| Formula | Symmetry | System | Theory | Remark | Substitution energy [eV] |
|---|---|---|---|---|---|
| γ-Nb4N3 | I4/mmm, tetragonal | Sc incorporated on the Nb sublattice (4-fold site), on 1 of 20 sublattice sites | PET-OMat-S (machine-learned potential) | - | -1.4 |
| Pt2NiAl3 | R3m | Ga substituting for Al (site 1 of 3), 1 in 12 | PBEsol+SOC | - | 0.5 |
| Ag3Te2 | P2, monoclinic | In incorporated on the Ag sublattice (10-fold site), on 1 of 18 sublattice sites | PBEsol | - | -0.3 |
| wolframite-type GaTaO4 | P2/c, monoclinic | Rh incorporated on the Ga sublattice, on 1 of 4 sublattice sites | r2SCAN | - | 3.1 |
| NbMo3S3Se5 | Cm, monoclinic | Cl incorporated on the S sublattice (next to 2 Mo and 1 Nb), on 1 of 6 sublattice sites | rVV10 | doubtful: it relaxed to a cell whose proportions differ from the given one's by over 8% | -0.3 |
| RuIr3 | P-6m2, hexagonal | Cu incorporated on the Ir sublattice (next to 12 Ir), on 1 of 27 sublattice sites | r2SCAN | doubtful | 0.3 |
| YAg2Al | Fm-3m, cubic | Au incorporated on the Ag sublattice, on 1 of 32 sublattice sites | PBEsol | - | -0.8 |
| Y5Ge6 | Cmmm, orthorhombic | Sn incorporated on the Ge sublattice (9-fold site), on 1 of 18 sublattice sites | r2SCAN | - | 0.5 |